Calculated properties

When a P-for-Si substitution in beta-Si3N4 [P63/m] (μ_tot(q = +1) = 0 μB, μ_tot(q = 0) = 1 μB) is calculated with DD-r2SCAN (remark: one charge is never the lowest (negative U); such values missed their lab check), the E(q = +1, Req of q = 0) − E(q = +1, Req of q = +1) is 2.10 eV, the Huang–Rhys S of the final charge state +1 after a vertical transition at the geometry of charge state 0 is 31, the effective phonon energy ħΩ in charge state +1, along the +1/0 configuration coordinate is 64 meV, the E(q = 0, Req of q = +1) − E(q = 0, Req of q = 0) is 1.19 eV, the Huang–Rhys S of the final charge state 0 after a vertical transition at the geometry of charge state +1 is 18 and the effective phonon energy ħΩ in charge state 0, along the +1/0 configuration coordinate is 58 meV.

When an Ag interstitial in monoclinic HfO2 (μ_tot(q = +2) = 1 μB, μ_tot(q = +1) = 0 μB) is calculated with r2SCAN (remark: such values missed their lab check), the E(q = +1, Req of q = +2) − E(q = +1, Req of q = +1) is 1.37 eV.

We ran HISS on a Te-for-O substitution in baddeleyite (ZrO2) (3-fold Zr-coordinated O site, mean distance 2.09 Å, total magnetic moment 0 μB for q = +2 and 1 μB for q = +1, metastable configuration for q = +1) (remark: it has rearranged away from the named sites; one charge is never the lowest (negative U); such values missed their lab check) and found that its E(q = +2, Req of q = +1) − E(q = +2, Req of q = +2) is 1.71 eV, its Huang–Rhys S of the final charge state +2 after a vertical transition at the geometry of charge state +1 is 53, its effective phonon energy ħΩ in charge state +2, along the +2/+1 configuration coordinate is 29 meV, its E(q = +1, Req of q = +2) − E(q = +1, Req of q = +1) is 1.69 eV, its Huang–Rhys S of the final charge state +1 after a vertical transition at the geometry of charge state +2 is 63 and its effective phonon energy ħΩ in charge state +1, along the +2/+1 configuration coordinate is 24 meV.

When a Ru interstitial in α-Al2O3 (spin-polarized, total moment 1 μB at charge state +3 and 0 μB at charge state +2, not the lowest-energy structure but a metastable one at charge state +3) is calculated with DD-r2SCAN (remark: such values missed their lab check), the E(q = +3, Req of q = +2) − E(q = +3, Req of q = +3) is 1.15 eV, the Huang–Rhys S of the final charge state +3 after a vertical transition at the geometry of charge state +2 is 13, the effective phonon energy ħΩ in charge state +3, along the +3/+2 configuration coordinate is 80 meV, the E(q = +2, Req of q = +3) − E(q = +2, Req of q = +2) is 1.18 eV, the Huang–Rhys S of the final charge state +2 after a vertical transition at the geometry of charge state +3 is 13 and the effective phonon energy ħΩ in charge state +2, along the +3/+2 configuration coordinate is 81 meV.

When interstitial O in 4H-SiC [P63mc] (net spin 1 μB at charge -1 and 0 μB at charge -2, in a metastable form at charge -1) is calculated with r2SCAN (remark: one charge is never the lowest (negative U); from an extrapolated curve; such values missed their lab check), the E(q = -1, Req of q = -2) − E(q = -1, Req of q = -1) is 0.44 eV and the Huang–Rhys S of the final charge state -1 after a vertical transition at the geometry of charge state -2 is 8.4.

When a P–vacancy defect pair (P_Si–V_O) in quartz (SiO2) [P3221] (spin-polarized, total moment 0 μB at charge state +3 and 1 μB at charge state +2, not the lowest-energy structure but a metastable one at charge state +2) is calculated with HSE06 (remark: it has rearranged away from the named sites; the pair isn't bound at some charges; an unsure charge correction; such values missed their lab check), the E(q = +3, Req of q = +2) − E(q = +3, Req of q = +3) is 2.03 eV, the Huang–Rhys S of the final charge state +3 after a vertical transition at the geometry of charge state +2 is 51, the effective phonon energy ħΩ in charge state +3, along the +3/+2 configuration coordinate is 35 meV, the E(q = +2, Req of q = +3) − E(q = +2, Req of q = +2) is 2.38 eV, the Huang–Rhys S of the final charge state +2 after a vertical transition at the geometry of charge state +3 is 47 and the effective phonon energy ħΩ in charge state +2, along the +3/+2 configuration coordinate is 46 meV.

When a Ge-vacancy complex (Ge_Si–V_Si) in Si (μ_tot(q = +1) = 1 μB, μ_tot(q = 0) = 0 μB) is calculated with HSE06 (remark: the spin is unsure; a lower electronic state was found; from an extrapolated curve; such values missed their lab check), the E(q = +1, Req of q = 0) − E(q = +1, Req of q = +1) is 0.30 eV and the Huang–Rhys S of the final charge state +1 after a vertical transition at the geometry of charge state 0 is 25.

When Sn on Ga's site next to a vacancy of N in wurtzite GaN [P63mc] (net spin 1 μB at charge +1 and 0 μB at charge 0) is calculated with r2SCAN (remark: such values missed their lab check), the E(q = +1, Req of q = 0) − E(q = +1, Req of q = +1) is 0.70 eV, the Huang–Rhys S of the final charge state +1 after a vertical transition at the geometry of charge state 0 is 34, the effective phonon energy ħΩ in charge state +1, along the +1/0 configuration coordinate is 17 meV, the E(q = 0, Req of q = +1) − E(q = 0, Req of q = 0) is 0.63 eV, the Huang–Rhys S of the final charge state 0 after a vertical transition at the geometry of charge state +1 is 24 and the effective phonon energy ħΩ in charge state 0, along the +1/0 configuration coordinate is 21 meV.

We ran r2SCAN on a native O interstitial in Ga1 In1 O4 Zn1 [P2/m] (no cation disorder, net spin moment per supercell 0 μB in charge state +2 and 1 μB in charge state +1) (remark: one charge would lose its carrier to a band; from an extrapolated curve; such values missed their lab check) and found that its E(q = +2, Req of q = +1) − E(q = +2, Req of q = +2) is 0.49 eV and its E(q = +1, Req of q = +2) − E(q = +1, Req of q = +1) is 3.51 eV.

When a C interstitial in monoclinic Ga2O3 (spin-polarized, total moment 1 μB at charge state +1 and 0 μB at charge state 0, not the lowest-energy structure but a metastable one at charge state +1) is calculated with HISS (remark: one charge is never the lowest (negative U); such values missed their lab check), the E(q = +1, Req of q = 0) − E(q = +1, Req of q = +1) is 1.35 eV, the Huang–Rhys S of the final charge state +1 after a vertical transition at the geometry of charge state 0 is 31, the effective phonon energy ħΩ in charge state +1, along the +1/0 configuration coordinate is 38 meV, the E(q = 0, Req of q = +1) − E(q = 0, Req of q = 0) is 1.46 eV, the Huang–Rhys S of the final charge state 0 after a vertical transition at the geometry of charge state +1 is 31 and the effective phonon energy ħΩ in charge state 0, along the +1/0 configuration coordinate is 43 meV.

We ran r2SCAN on a Ru-for-Ga substitution in Ga1 P1 (μ_tot(q = 0) = 1 μB, μ_tot(q = -1) = 2 μB) (remark: the spin is unsure; such values missed their lab check) and found that its E(q = 0, Req of q = -1) − E(q = 0, Req of q = 0) is 0.17 eV, its Huang–Rhys S of the final charge state 0 after a vertical transition at the geometry of charge state -1 is 8.6, its effective phonon energy ħΩ in charge state 0, along the 0/-1 configuration coordinate is 18 meV, its E(q = -1, Req of q = 0) − E(q = -1, Req of q = -1) is 0.16 eV, its Huang–Rhys S of the final charge state -1 after a vertical transition at the geometry of charge state 0 is 8.3 and its effective phonon energy ħΩ in charge state -1, along the 0/-1 configuration coordinate is 18 meV.

We ran r2SCAN on a Cu-for-In substitution in bixbyite In2O3 [Ia-3] (6-fold O-coordinated In site, mean distance 2.18 Å, total magnetic moment 2 μB for q = 0 and 1 μB for q = -1, metastable configuration for q = -1) (remark: one charge would lose its carrier to a band; from an extrapolated curve; such values missed their lab check) and found that its E(q = -1, Req of q = 0) − E(q = -1, Req of q = -1) is 0.75 eV and its Huang–Rhys S of the final charge state -1 after a vertical transition at the geometry of charge state 0 is 22.

We ran r2SCAN on Nb on Ge's site in diamond-cubic Ge [Fd-3m] (net spin 1 μB at charge 0 and 2 μB at charge -1) (remark: one charge would lose its carrier to a band; such values missed their lab check) and found that its E(q = 0, Req of q = -1) − E(q = 0, Req of q = 0) is 0.03 eV, its Huang–Rhys S of the final charge state 0 after a vertical transition at the geometry of charge state -1 is 1.8, its effective phonon energy ħΩ in charge state 0, along the 0/-1 configuration coordinate is 15 meV, its E(q = -1, Req of q = 0) − E(q = -1, Req of q = -1) is 0.03 eV, its Huang–Rhys S of the final charge state -1 after a vertical transition at the geometry of charge state 0 is 1.8 and its effective phonon energy ħΩ in charge state -1, along the 0/-1 configuration coordinate is 16 meV.